| compound | system | method | remark | result |
|---|---|---|---|---|
| reaction Rh(C2H4)2(Cp)* → Rh(cyclo[CCHCHCHCH])(C2H4)2* + H* on Rh(111) precovered with 7.6 CO per nm² | 1.57 nm² cell | harmonic transition-state theory on optB88-vdW//rev-vdW-DF2 | the same calculation in rev-vdW-DF2 missed its lab check on clean surfaces' barriers; may be too fast, as any rise to the separated fragments isn't counted | log₁₀ of the forward rate constant kf (s⁻¹) at 200 °C 4.9; log₁₀ of the forward rate constant kf (s⁻¹) at 300 °C 6.3; log₁₀ of the forward rate constant kf (s⁻¹) at 400 °C 7.4 |
| HI* → H* + I* on CH2CHCHCH2-precovered Mo(110) (1.8 CH2CHCHCH2/nm²) | 1.12 nm² cell | harmonic transition-state theory on rev-vdW-DF2 | this method missed its lab check on clean surfaces' barriers; the layer has a lower arrangement that the search missed; the saddle is mainly another motion than the bond's breaking | log₁₀ of the forward rate constant kf (s⁻¹) at 200 °C 10.9; log₁₀ of the forward rate constant kf (s⁻¹) at 300 °C 11.1; log₁₀ of the forward rate constant kf (s⁻¹) at 400 °C 11.3; log10 of the reverse rate constant in s⁻¹ at 300 °C, per site at unit coverages -11.4 |